Calculated properties

AlMn₂Sb, (100)-oriented film, ~10 Å thick, indexed on the ordered crystal's axes, outermost Sb replaced by As
functional: DFT-PBE
electron work function: 4.2 eV

Ni₃Mo (Pmmn), (100) slab, t_film = 8.4 Å
functional: DFT-PBEsol
electron work function: 5.1 eV

SbVSe4 (Imma), (110) surface, 7.7 Å film
functional: DFT-PBEsol
electron work function: 5.2 eV

Mo (Im-3m), (311) surface, 5.7 Å film
functional: DFT-PBEsol
electron work function: 4.0 eV
observed: Mo (Im-3m): work function = 4.5 eV (polycrystal, Kelvin probe)

Cu₂Co, (001)-oriented film, ca. 11 Å thick, outermost copper exchanged for silver
functional: DFT-r2SCAN
electron work function: 4.6 eV

platinum digermanide (Pnnm), (100) slab, t_film = 8.7 Å
functional: DFT-PBE
electron work function: 4.8 eV

Al₄CuRu (R-3m), (11-20) slab, t_film = 6.1 Å
functional: DFT-PBEsol
electron work function: 4.4 eV

CaCo2As2, (101) film, about 7 Å thick (on the ordered crystal's own axes)
functional: DFT-PBEsol
electron work function: 4.5 eV

barium monosilicide, (100)-oriented film, ca. 7 Å thick, outermost barium exchanged for lanthanum
functional: DFT-PBEsol
electron work function: 3.5 eV

ZrHfS₄, tantalum-for-hafnium substitution in a sheet, 25% Ta doping
functional: DFT-r2SCAN
electron work function: 5.3 eV

MoTaN₂ (P6₃/mmc), (11-20) slab, t_film = 5.8 Å
functional: rev-vdW-DF2
electron work function: 4.1 eV

rhombohedral antimony (R-3m), (0001) slab, t_film = 7.4 Å
functional: DFT-PBEsol
electron work function: 4.3 eV
observed: Sb (R-3m): work function = 4.56 eV (mean of literature values, surface cleanliness less certain)

epsilon-InAu₃, (001) slab, t_film = 10.3 Å
functional: DFT-PBE
electron work function: 4.5 eV

Al₂Ru (I4/mmm), (100) slab, t_film = 12.5 Å
functional: DFT-r2SCAN
electron work function: 4.3 eV

hcp silver, (0001) slab, t_film = 7.2 Å
functional: DFT-PBEsol
electron work function: 4.7 eV
observed: Ag (Fm-3m): work function = 4.7 eV (photoelectric)

B20 BeAu, (001) slab, t_film = 11.6 Å
functional: DFT (LDA)
electron work function: 5.0 eV

AuNa₂ (I4/mcm), (101) slab, t_film = 11.0 Å
functional: DFT (LDA)
electron work function: 3.0 eV

NaSi₂ (P4₁32), (001) slab, t_film = 8.0 Å
functional: DFT-PBEsol
electron work function: 3.0 eV

GaSe, Sn substituting for Ga in a sheet, 1 in 18
functional: DFT-PBE
electron work function: 4.1 eV

rock-salt hafnium nitride (Fm-3m), (001) slab, t_film = 4.5 Å
functional: DFT-PBEsol
electron work function: 2.8 eV
observed: HfN (Fm-3m): work function = 3.7 eV

tungsten, (001)-oriented film, ca. 14 Å thick, outermost tungsten exchanged for niobium
functional: DFT (LDA)
electron work function: 4.2 eV

MoTaCN (P3m1), (11-20) slab, t_film = 7.3 Å
functional: revPBE
electron work function: 3.7 eV

Pd2Cu3 (R-3m), (10-11) surface, 4.7 Å film
functional: DFT-PBE
electron work function: 4.9 eV

θ-tantalum nitride (P-6m2), (11-20) slab, t_film = 8.8 Å
functional: DFT-PBEsol
electron work function: 4.5 eV
observed: TaN (phase not stated): work function = 4.3 eV (film, approximate, gate metal)